Computed values

With RPBE at r2SCAN's lattice, we obtain for B on C's site next to Sn on C's site in C (Fd-3m) (charge 0, C3v symmetry, atom: the defect's B, with 3 C and 1 Sn as neighbours) a single-atom (Einstein) wavenumber (stiffest axis, with all other atoms held) of 1032 cm-1.

With RPBE on r2SCAN geometries, we obtain for vacancy-assisted Ta migration in trigonal W$_{2}$C (P$\bar{3}$1m, No. 162) (replacing tungsten, with a tungsten-site vacancy as its partner) (remark: not checked against measurements; activation energies built on it missed their lab check) a migration barrier (along [001]) of 3.07 eV, a upper bound on the migration barrier (in all three dimensions) of 3.14 eV and a top of the highest hop in which the guest moves (above the lowest guest-vacancy pair) of 2.59 eV.

With r2SCAN + T-matrix and Boltzmann transport, we obtain for Zn incorporated on the Si sublattice in 4H-SiC (P6$_{3}$mc, No. 186) (4H structure, defects on Si(h) at 1 × 10²⁰ cm⁻³, charge -1, 1 unpaired spin, phonon scattering by carriers excluded, 300 K, BTE-RTA) (remark: this method missed its lab check on dopants that give free carriers; the defect's scattering is probably a little low; leaves out scattering by the defect's spin or reorientation; rough, as its electronic state depends on the k-points) a phonon frequency (below which 50% of the heat is carried) of 2.6 THz and a phonon mean free path (below which 50% of the heat is carried) of 1700 nm.

Calculations on a lone Zr ad-atom on Ni(100) with RPBE (remark: the adatom is metastable, as it's lower once it enters or rearranges the surface) yield an energy change on exchange with a surface atom of -0.473 eV.

Calculations on Y incorporated on the Zr sublattice complexed with C incorporated on the O sublattice in monoclinic ZrO$_{2}$ (charge +2, at a 3-fold site of O, C1 symmetry, local vibrational mode: the 2nd highest of 2, mainly a stretch of O-C) with DFT (r2SCAN) (remark: its lab check passed, but had no case like this) yield a harmonic wavenumber of 922 cm-1, a harmonic wavenumber (¹³C in place of ¹²C at the defect's C) of 900 cm-1 and a harmonic wavenumber (¹⁸O in place of ¹⁶O at an O 1.41 Å from the defect's C) of 907 cm-1.

With RPBE on r2SCAN geometries, we obtain for Sb incorporated on the Al sublattice in tetragonal TiAlN$_{2}$ (I4$_{1}$/amd, No. 141) (alloy with an ordered atomic arrangement) (remark: not checked against measurements) a solution energy (against bulk Sb and bulk Al) of 7.03 eV.

With CCSD(T)//ωB97X-D3(BJ), we obtain for the gas-phase dissociation ZnCl2(SMe2) → ZnCl(SMe2) + Cl (remark: not checked against measurements) a bond dissociation energy at 0 K of 4.64 eV.

Calculations on a metal-ferroelectric-metal stack of (001)-oriented P4mm KNbO$_{3}$ and Ir(001) electrodes at zero bias (16 cation planes from NbO$_{2}$ at the bottom to KO at the top, Ir (fcc) strained to the film's in-plane cell, sharp-interface monodomain model, P directed bottom to top after flipping spontaneously) with PBEsol on r2SCAN+rVV10 geometries (remark: not checked against measurements; sensitive to the k-mesh; a band edge is near the Fermi level in r2SCAN+rVV10, so carriers may spill into the film) yield an out-of-plane electric field in the film (negative if it opposes the polarization) of -0.9 MV/cm.